DFT results

Substitutional As on the S site in tetragonal UOS in No. 129 (1 of 8 replaced) was studied in r2SCAN, where its net μ_spin per cell equals 15 Bohr magnetons and its maximum local spin moment equals 1.941 Bohr magnetons.
Substitutional Pb on the Ag site in rhombohedral AgSr2O2Br in No. 166 (1 of 4 replaced) was studied in PBEsol (remark: doubtful: the moment doesn't fit the electron count, so bands are partly filled on this k-mesh), where its net μ_spin per cell equals 0.778 Bohr magnetons and its maximum local spin moment equals 0.061 Bohr magnetons.
Substitutional Si on the Ga site in orthorhombic VGaO4 in No. 30 (with 25% silicon) was studied in vdW-DF2, where its net μ_spin per cell equals 0.999 Bohr magnetons and its maximum local spin moment equals 0.754 Bohr magnetons.
Within r2SCAN, substitutional Sb on the Se site in monoclinic CaSeO3 in No. 14 (1 of 8 replaced) is found to have a net μ_spin per cell of 1 Bohr magnetons and a maximum local spin moment of 0.168 Bohr magnetons.
Within MS-B86bl, substitutional Lu on the Cd site in stannite CdCu2GeTe4 (1 of 4 replaced) (remark: doubtful) is found to have a net μ_spin per cell of 0.498 Bohr magnetons and a maximum local spin moment of 0.055 Bohr magnetons.
Within LDA, neutral Sn on the Cl site in rhombohedral SnRbCl3 in No. 148 (30-atom host supercell) is found to have a net μ_spin per cell of 1 Bohr magnetons and a maximum local spin moment of 0.654 Bohr magnetons.
Within PBEsol, In substituting for Zn (site 1 of 2) in Mg4Zn3O7 in R-3m (16.7% In) (remark: doubtful) is found to have a net μ_spin per cell of 0.153 Bohr magnetons and a maximum local spin moment of 0.043 Bohr magnetons.
Within r2SCAN+rVV10, neutral H in an interstitial position in orthorhombic WMnGa2O8 in No. 65 (24-atom host supercell) is found to have a net μ_spin per cell of 7 Bohr magnetons and a maximum local spin moment of 3.338 Bohr magnetons.
Within r2SCAN+D3(BJ)-ATM, a neutral Ta interstitial in VTaO4 in P2/c (24-atom cell) (remark: doubtful) is found to have a net μ_spin per cell of 7 Bohr magnetons and a maximum local spin moment of 2.111 Bohr magnetons.
Within HSE06, Cu substituting for Cd (site 2 of 2) in MgHgCdTe3 in P3m1 (16.7% Cu) (remark: doubtful: a missing or small moment may come from starting with too little spin, or none) is found to have a net μ_spin per cell of 0.000 Bohr magnetons and a maximum local spin moment of 0.000 Bohr magnetons.
Within r2SCAN, the neutral K vacancy (6-fold site) in rhombohedral CdK4Cl6 in No. 167 (44-atom host supercell) is found to have a net μ_spin per cell of 1 Bohr magnetons and a maximum local spin moment of 0.060 Bohr magnetons.
Substitutional Hf on the Sr site in orthorhombic Ta2SrO6 in No. 62 (1 of 4 replaced) was studied in AM05 (remark: doubtful), where its net μ_spin per cell equals 0.451 Bohr magnetons and its maximum local spin moment equals 0.084 Bohr magnetons.